Calculated properties

formula	symmetry	system	method	computed band gap [eV]
ZrTi3Mo6Cr2	R3m	on the lattice of Hf3ZrMo6Cr2	HSE06	0.0
orthorhombic MgSb2Sr2	#36	-	HSE06	1.4